With transition-state theory on RPBE//r2SCAN+rVV10, we obtain for the reaction O-Sn(NMe2)2(OH)* + H2O → O-Sn(NMe2)(OH)2* + HNMe2 (co-reactant's ligand exchange; following O-H* + Sn(NMe2)4 → O-Sn(NMe2)3* + HNMe2 and then O-Sn(NMe2)3* + H2O → O-Sn(NMe2)2(OH)* + HNMe2; the grafted Sn is bonded to one O of the surface) on low-cristobalite SiO<sub>2</sub>(101) carrying 4.9 single (Q³) SiOH groups per 100 Å² (1.63 nm² cell) (remark: r2SCAN+rVV10 missed its lab check on barriers) a log10 of the barrier-crossing rate in s⁻¹ per vacant site from the gas phase at 100 °C and 1 Torr of -2.7, a log10 of the barrier-crossing rate in s⁻¹ per vacant site from the gas phase at 200 °C and 1 Torr of -2.1, a log10 of the barrier-crossing rate in s⁻¹ per vacant site from the gas phase at 300 °C and 1 Torr of -1.7, a log10 of the barrier-crossing rate in s⁻¹ per vacant site from the gas phase at 400 °C and 1 Torr of -1.4, a log10 surface reaction rate constant (s⁻¹, from the adsorbed state, 100 °C) of 4.1 and a log10 surface reaction rate constant (s⁻¹, from the adsorbed state, 200 °C) of 5.7.
Calculations on the reaction Ge2H6(g) → Ge2H5* + H* (dissociative adsorption; Ge2H5 goes to the Ge adatom and H to the Ge rest atom) at an adatom and the nearest rest atom (bare Ge and bare Ge) on clean Ge(111)-(2×2) with adatoms (1.66 nm² cell) with transition-state theory on RPBE//r2SCAN+rVV10 (remark: r2SCAN+rVV10 missed its lab check on barriers; a lower path may exist) yield a log10 r (r in s⁻¹ per free site), from the gas phase at 1 Torr and 300 °C of -8.5, a log10 r (r in s⁻¹ per free site), from the gas phase at 1 Torr and 400 °C of -6.9 and a log10 r (r in s⁻¹ per free site), from the gas phase at 1 Torr and 500 °C of -5.7.